DFT results

the aqueous cleavage of the Si-N bond of Si(NHSiH3)F2-NHSiH3 (a cluster model of silicon nitride) by H2F3⁻, 3 further explicit waters, etchant at 1 mol/L, associative path | ωB97M-V/SMD//B3LYP-D4 (remark: this method missed its lab check) | electronic energy of the reactant complex relative to the separated reactants -30.2 kJ/mol | electronic energy of the first transition state relative to the separated reactants (Si-F forms and H transfer) -26.2 kJ/mol | electronic energy of the first intermediate relative to the separated reactants (adduct) -67.7 kJ/mol | electronic energy of the second transition state relative to the separated reactants (2 H transfers) -61.2 kJ/mol | electronic energy of the second intermediate relative to the separated reactants (adduct) -88.1 kJ/mol | electronic energy of the third transition state relative to the separated reactants (Si-F forms and H transfer) -71.9 kJ/mol
Ir(111) with one fcc-bound O atom per four top-layer Ir atoms (2×2 periodicity), C atom (in C4H11NSi; bonded to 2 H, N and C; one of 2 alike) of reacted SiH3(NEt2) (split into C4H11NSi (on Ir and O), OH (with O from the slab, with no bond to the surface) and H (on Ir)), adsorbed at a surface density of 0.98 × 10¹⁴ per cm² | PBEsol ΔSCF on r2SCAN+rVV10 geometries (remark: its lab check passed, but had no case like this; other products may be lower) | core-level C 1s binding energy (from the Fermi level, calibrated to one measured line) 284.96 eV